Simulation summary

Crystal; Space group; Theory; Result; measured
LaNi₂RhGa₄; R-3m, no. 166; DFT-r2SCAN; "colour CIELAB (L*) 76; colour CIELAB (a*) 2; colour CIELAB (b*) -1; colour CIELAB (C*) 2"; -
MnPt₆Sn; P4/mmm, no. 123; DFT-r2SCAN; "unscreened plasma energy of free electrons 4.53 eV; least unscreened plasma energy over polarisations 4.43 eV; lowest plasmon 23.41 eV; plasmonic quality −ε1/ε2 at 633 nm 0.07; sunlight absorbed by an opaque piece 39 %; daylight through a 10 nm film 15 %"; -
NiPtZnAl; F-43m, no. 216; DFT-r2SCAN; "interband ε2 (0.5 eV) 22; interband ε2 (0.75 eV) 7.2; interband ε2 (1 eV) 6.0; interband ε2 (1.25 eV) 7.8; interband ε2 (1.5 eV) 8.6; interband ε2 (2 eV) 8.7"; -
NiAs-type nickel(II) telluride; -; DFT-r2SCAN; hydrostatic bulk modulus 55.3 GPa; bulk modulus = 103 GPa